Calculations on an unsupported (101) nanosheet comprising 5 cationic layers of t-HfO$_{2}$ (P42/nmc) (orientation given for a 3.6 × 3.6 × 5.2 Å bulk cell, each surface with 4 NH in place of 4 O per 45 Å²) with r2SCAN+rVV10 (remark: not checked against measurements; it may have no barrier to the lower form; only metastable) yield an expansion (+) or contraction (−) of the 1–2 cation layer spacing relative to bulk (numbering starts at the outermost layer, both faces averaged) of -1.3 % and an expansion (+) or contraction (−) of the 2–3 cation layer spacing relative to bulk (numbering starts at the outermost layer, both faces averaged) of -0.3 %. With r2SCAN+rVV10, we obtain for an unsupported (110) nanosheet comprising 8 cationic layers of t-ZrO$_{2}$ (P42/nmc) (orientation given for a 3.6 × 3.6 × 5.2 Å bulk cell, uncapped film at its equilibrium in-plane lattice constants, areas referred to the as-cut film) (remark: this method missed its lab check) an expansion (+) or contraction (−) of the 1–2 cation layer spacing relative to bulk (numbering starts at the outermost layer, both faces averaged) of 3.7 %, an expansion (+) or contraction (−) of the 2–3 cation layer spacing relative to bulk (numbering starts at the outermost layer, both faces averaged) of 1.9 %, an expansion (+) or contraction (−) of the 3–4 cation layer spacing relative to bulk (numbering starts at the outermost layer, both faces averaged) of 1.1 % and an expansion (+) or contraction (−) of the 4–5 cation layer spacing relative to bulk (numbering starts at the outermost layer, both faces averaged) of 0.9 %. Calculations on a free-standing (011) film of 8 cation layers cut from polar orthorhombic (Pca21) Hf0.5Zr0.5O2 (polar axis c, Hf and Zr in alternate planes, with 1 HCl taken up on each face per 37 Å² cell) with r2SCAN+rVV10 (remark: not checked against measurements; it may have no barrier to the lower form; only metastable) yield a percent change in the distance between cation planes 1 and 2 with respect to the bulk (counting from the positively polarized surface) of -13.9 %, a percent change in the distance between cation planes 2 and 3 with respect to the bulk (counting from the positively polarized surface) of 8.0 %, a percent change in the distance between cation planes 3 and 4 with respect to the bulk (counting from the positively polarized surface) of -1.9 %, a percent change in the distance between cation planes 4 and 5 with respect to the bulk (counting from the positively polarized surface) of 5.1 %, a percent change in the distance between cation planes 5 and 6 with respect to the bulk (counting from the positively polarized surface) of -5.4 % and a percent change in the distance between cation planes 6 and 7 with respect to the bulk (counting from the positively polarized surface) of 8.0 %. With r2SCAN+rVV10, we obtain for a freestanding (100)-oriented film of θ-phase Al$_{2}$O$_{3}$ (C2/m, 6 cation layers thick) (2×1 slab with NH$_{3}$ adsorbed on both sides, 2 per 33 Å² on each, indexed to a 11.8 × 2.9 × 5.6 Å cell) (remark: not checked against measurements) an expansion (+) or contraction (−) of the 1–2 cation layer spacing relative to bulk (numbering starts at the outermost layer, both faces averaged) of 0.1 %, an expansion (+) or contraction (−) of the 2–3 cation layer spacing relative to bulk (numbering starts at the outermost layer, both faces averaged) of -0.5 % and an expansion (+) or contraction (−) of the 3–4 cation layer spacing relative to bulk (numbering starts at the outermost layer, both faces averaged) of 0.0 %.